Simulation summary

the isolated neutral Xe–Cs diatomic system (lowest electronic state found, head-on collision, vs. center-of-mass energy) was studied in scalar-relativistic MP2 (remark: not checked against measurements), where its distance of closest approach r0 at E = 1 eV equals 2.974 angstrom, its distance of closest approach r0 at E = 3 eV equals 2.613 angstrom, its distance of closest approach r0 at E = 10 eV equals 2.198 angstrom, its distance of closest approach r0 at E = 30 eV equals 1.813 angstrom, its distance of closest approach r0 at E = 100 eV equals 1.393 angstrom and its distance of closest approach r0 at E = 300 eV equals 1.055 angstrom. An ordered monolayer of the thiol C11H24S (R-SH → RS* + H*, R = undecyl, H* on a surface anion) on TiO₂ (anatase, (101) surface, no adsorbates) (areal density 5.17 nm⁻², 2-molecule supercell) was studied in BEEF-vdW on rev-vdW-DF2 geometries (remark: not checked against measurements; protons moved, so the layer isn't quite the equation's product), where its grafting energy per molecule from the vapour onto the ungrafted surface (favourable when negative) equals -0.90 eV.